As1 Ga2 In5 Sb6 in R3m, rhombohedral by PET-OMat-S (machine-learned potential) → E_f -0.12 eV per atom
Mo1 Pt3 in Pmmm, orthorhombic by DFT (PBEsol) → E_f -0.28 eV per atom
Al4 Cu1 Ni2 in R-3m, rhombohedral by DFT (PBEsol) → E_f -0.48 eV per atom
Co7 Pt1 in Fmm2, orthorhombic by PET-OMat-S (machine-learned potential) → E_f -0.03 eV per atom
Ge1 Hf2 Si1 V2 in I4mm, tetragonal by PET-OMat-S (machine-learned potential) → E_f -0.66 eV per atom
Au1 Ba2 Co1 N1 in P4/mmm, tetragonal by PET-OMat-S (machine-learned potential) → E_f -0.53 eV per atom
SrPtCuZn in R3m by PET-OMat-S (machine-learned potential) → E_f -0.50 eV per atom
Ti2Si5C5Sn2 in R3m by DFT (PBEsol) → E_f 0.40 eV per atom
CuAg5 in Cmmm by r2SCAN meta-GGA → E_f 0.06 eV per atom
B2 Pt3 in Imma, orthorhombic by PET-OMat-S (machine-learned potential) → E_f -0.12 eV per atom
Fe3 Nb2 Ni4 in C2/m, monoclinic by DFT (PBEsol) → E_f -0.12 eV per atom
Ti4Ru in R-3m by DFT-LDA (remark: doubtful: it includes the strain energy of another functional's geometry) → E_f -0.33 eV per atom
Co3 Mn4 Pt1 in P4/mmm, tetragonal by DFT-LDA → E_f 0.10 eV per atom
AuCu5Sn2 in Pmm2 by SevenNet-l3i5 (machine-learned potential) → E_f 0.00 eV per atom
In1 S2 Sb1 in P4/mmm, tetragonal by DFT (PBEsol) → E_f -0.24 eV per atom
TiNb2Ga3 in Cmmm by r2SCAN+D3(BJ) → E_f -0.42 eV per atom
Ca1 F6 Lu1 Na1 in P3, trigonal by DFT-LDA (remark: doubtful: it includes the strain energy of another functional's geometry) → E_f -3.97 eV per atom
Ge2 Ni1 Pd2 Zr1 in P-4m2, tetragonal by DFT (PBEsol) → E_f -0.37 eV per atom
B2 Ba1 Bi1 O7 Sb1 in R3, rhombohedral by SCAN (remark: doubtful: it includes the strain energy of another functional's geometry) → E_f -2.25 eV per atom
Ga2 P2 Sr1 in P63/mmc, hexagonal by DFT (PBEsol) → E_f -0.67 eV per atom
RbNa2Au3BiP in R3m by AM05 (remark: doubtful: it includes the strain energy of another functional's geometry) → E_f -0.33 eV per atom
Li1 Pd1 Sr2 in P4/mmm, tetragonal by r2SCAN meta-GGA → E_f -0.27 eV per atom
F2 Ge2 O1 in P42/nmc, tetragonal by WC (remark: doubtful: it includes the strain energy of another functional's geometry) → E_f -1.64 eV per atom
Cu1 Ge1 Rh2 in Fm-3m, cubic by DFT (PBEsol) → E_f -0.39 eV per atom